Calculated properties

Al2InP3 [Cc, #9]
functional: r²SCAN
stiffness coefficient c44: 40.1 GPa
stiffness coefficient c55: 39.7 GPa
stiffness coefficient c66: 49.6 GPa
stiffness coefficient c15: 13.5 GPa
stiffness coefficient c25: -13.5 GPa
stiffness coefficient c35: 0.1 GPa

BaBeFO4P [Cc, #9]
functional: r²SCAN
stiffness coefficient c11: 135 GPa
stiffness coefficient c12: 50.8 GPa
stiffness coefficient c13: 48.1 GPa
stiffness coefficient c22: 113 GPa
stiffness coefficient c23: 51.6 GPa
stiffness coefficient c33: 176 GPa

AuMgSc2 [P4/mmm, #123]
functional: r²SCAN
stiffness coefficient c11: 160 GPa
stiffness coefficient c12: 16.6 GPa
stiffness coefficient c13: 63.3 GPa
stiffness coefficient c33: 131 GPa
stiffness coefficient c44: 71.2 GPa
stiffness coefficient c66: 36.6 GPa

Ag2HgGeTe3S [Cm]
functional: r2SCAN+rVV10
stiffness coefficient c11: 44.6 GPa
stiffness coefficient c12: 28.6 GPa
stiffness coefficient c13: 36.1 GPa
stiffness coefficient c22: 65.5 GPa
stiffness coefficient c23: 33.3 GPa
stiffness coefficient c33: 47.5 GPa

ClI2Ti [Amm2, #38]
functional: r2SCAN+U+rVV10
remark: elastically unstable
stiffness coefficient c44: 6.0 GPa
stiffness coefficient c55: 8.9 GPa
stiffness coefficient c66: -0.7 GPa

ScIr2In [P4/mmm]
functional: r²SCAN
stiffness coefficient c11: 272 GPa
stiffness coefficient c12: 131 GPa
stiffness coefficient c13: 170 GPa
stiffness coefficient c33: 233 GPa
stiffness coefficient c44: 96.5 GPa
stiffness coefficient c66: 113 GPa

Co3FeLa2 [Cmcm, #63]
functional: r²SCAN
stiffness coefficient c11: 103 GPa
stiffness coefficient c12: 35.4 GPa
stiffness coefficient c13: 59.1 GPa
stiffness coefficient c22: 121 GPa
stiffness coefficient c23: 33.7 GPa
stiffness coefficient c33: 143 GPa

CuO3S [C2/m, #12]
functional: r2SCAN+rVV10
stiffness coefficient c11: 32.8 GPa
stiffness coefficient c12: 42.9 GPa
stiffness coefficient c13: 17.1 GPa
stiffness coefficient c22: 128 GPa
stiffness coefficient c23: 20.0 GPa
stiffness coefficient c33: 34.1 GPa

BaGaLaS4 [P21/m, #11]
functional: r2SCAN+rVV10
remark: elastically unstable
stiffness coefficient c44: 21.2 GPa
stiffness coefficient c55: 31.8 GPa
stiffness coefficient c66: -3.9 GPa
stiffness coefficient c15: -20.7 GPa
stiffness coefficient c25: 0.9 GPa
stiffness coefficient c35: 2.0 GPa

La2Rh4SnSb3 [P-4m2]
functional: r²SCAN
stiffness coefficient c11: 179 GPa
stiffness coefficient c12: 76.2 GPa
stiffness coefficient c13: 105 GPa
stiffness coefficient c33: 181 GPa
stiffness coefficient c44: 45.6 GPa
stiffness coefficient c66: 33.9 GPa

Sc6CS5 [C2/m]
functional: r²SCAN
stiffness coefficient c44: 83.1 GPa
stiffness coefficient c55: 85.4 GPa
stiffness coefficient c66: 72.3 GPa
stiffness coefficient c15: -15.8 GPa
stiffness coefficient c25: 15.3 GPa
stiffness coefficient c35: 0.7 GPa

La2PZn [Cmcm, #63]
functional: r2SCAN+rVV10
stiffness coefficient c44: 29.2 GPa
stiffness coefficient c55: 43.9 GPa
stiffness coefficient c66: 20.0 GPa

BaSn2O3 [Imma]
functional: r²SCAN
stiffness coefficient c11: 76.2 GPa
stiffness coefficient c12: 35.6 GPa
stiffness coefficient c13: 33.4 GPa
stiffness coefficient c22: 80.6 GPa
stiffness coefficient c23: 23.8 GPa
stiffness coefficient c33: 32.1 GPa

YMnO3 [P21/m]
functional: r2SCAN+U
stiffness coefficient c44: 80.9 GPa
stiffness coefficient c55: 53.7 GPa
stiffness coefficient c66: 110 GPa
stiffness coefficient c15: 47.5 GPa
stiffness coefficient c25: 25.2 GPa
stiffness coefficient c35: 31.7 GPa

Ag2O12Te3Ti [C2/m, #12]
functional: r²SCAN
stiffness coefficient c44: 79.9 GPa
stiffness coefficient c55: 71.3 GPa
stiffness coefficient c66: 91.8 GPa
stiffness coefficient c15: -19.0 GPa
stiffness coefficient c25: 5.3 GPa
stiffness coefficient c35: -1.2 GPa

O9RhV3 [C2/c, #15]
functional: r²SCAN
stiffness coefficient c46: 4.8 GPa

F8NiY2 [C2/m, #12]
functional: r2SCAN+U
stiffness coefficient c46: 17.3 GPa

PtRuSc2 [P4/mmm, #123]
functional: r²SCAN
stiffness coefficient c11: 271 GPa
stiffness coefficient c12: 102 GPa
stiffness coefficient c13: 95.0 GPa
stiffness coefficient c33: 275 GPa
stiffness coefficient c44: 62.6 GPa
stiffness coefficient c66: 69.1 GPa

HfSb2 [Pnnm]
functional: r²SCAN
stiffness coefficient c11: 157 GPa
stiffness coefficient c12: 55.4 GPa
stiffness coefficient c13: 56.3 GPa
stiffness coefficient c22: 156 GPa
stiffness coefficient c23: 61.2 GPa
stiffness coefficient c33: 142 GPa

Sc4Ni2PtZn [R-3m]
functional: r²SCAN
stiffness coefficient c11: 177 GPa
stiffness coefficient c12: 85.0 GPa
stiffness coefficient c13: 76.4 GPa
stiffness coefficient c33: 182 GPa
stiffness coefficient c44: 40.0 GPa
stiffness coefficient c14: -10.3 GPa

Sc2IrGe [P21/m]
functional: r²SCAN
stiffness coefficient c44: 73.7 GPa
stiffness coefficient c55: 24.5 GPa
stiffness coefficient c66: 78.5 GPa
stiffness coefficient c15: 18.4 GPa
stiffness coefficient c25: 6.2 GPa
stiffness coefficient c35: -0.3 GPa

Ni2SiSr [Pmmn, #59]
functional: r²SCAN
stiffness coefficient c44: 18.2 GPa
stiffness coefficient c55: 12.7 GPa
stiffness coefficient c66: 61.0 GPa

C9H7ClF3NO4S [P-1, #2]
functional: r2SCAN+rVV10
stiffness coefficient c11: 19.9 GPa
stiffness coefficient c12: 9.8 GPa
stiffness coefficient c13: 7.9 GPa
stiffness coefficient c22: 17.8 GPa
stiffness coefficient c23: 10.1 GPa
stiffness coefficient c33: 23.9 GPa

Cu3ZnZr8 [P4/mmm, #123]
functional: r²SCAN
stiffness coefficient c11: 174 GPa
stiffness coefficient c12: 67.8 GPa
stiffness coefficient c13: 93.4 GPa
stiffness coefficient c33: 143 GPa
stiffness coefficient c44: 65.6 GPa
stiffness coefficient c66: 32.8 GPa

Ge2IrMg4Ru [P-6m2, #187]
functional: r²SCAN
stiffness coefficient c11: 220 GPa
stiffness coefficient c12: 110 GPa
stiffness coefficient c13: 54.7 GPa
stiffness coefficient c33: 119 GPa
stiffness coefficient c44: 58.6 GPa

Ga2IrRhY2 [Pmc21, #26]
functional: r²SCAN
stiffness coefficient c44: 36.8 GPa
stiffness coefficient c55: 48.8 GPa
stiffness coefficient c66: 45.5 GPa

Ni3Pt5 [P4/mmm]
functional: r²SCAN
stiffness coefficient c11: 405 GPa
stiffness coefficient c12: 145 GPa
stiffness coefficient c13: 197 GPa
stiffness coefficient c33: 306 GPa
stiffness coefficient c44: 120 GPa
stiffness coefficient c66: 79.8 GPa

In3LaTe6Y2 [C2/m, #12]
functional: r2SCAN+rVV10
stiffness coefficient c44: 29.0 GPa
stiffness coefficient c55: 29.0 GPa
stiffness coefficient c66: 21.3 GPa
stiffness coefficient c15: -12.7 GPa
stiffness coefficient c25: 12.7 GPa
stiffness coefficient c35: 0.1 GPa

Bi3Ca5 [P63/mcm, #193]
functional: r2SCAN+rVV10
stiffness coefficient c11: 91.3 GPa
stiffness coefficient c12: 22.9 GPa
stiffness coefficient c13: 16.4 GPa
stiffness coefficient c33: 52.1 GPa
stiffness coefficient c44: 21.4 GPa

CaMg2MoN4 [Pmn21, #31]
functional: r²SCAN
stiffness coefficient c11: 197 GPa
stiffness coefficient c12: 115 GPa
stiffness coefficient c13: 95.3 GPa
stiffness coefficient c22: 160 GPa
stiffness coefficient c23: 72.4 GPa
stiffness coefficient c33: 143 GPa

NbPd4Au [C2/m]
functional: r²SCAN
stiffness coefficient c46: -28.8 GPa

CuPd2Sn [Pmma, #51]
functional: r²SCAN
stiffness coefficient c11: 170 GPa
stiffness coefficient c12: 153 GPa
stiffness coefficient c13: 138 GPa
stiffness coefficient c22: 181 GPa
stiffness coefficient c23: 130 GPa
stiffness coefficient c33: 190 GPa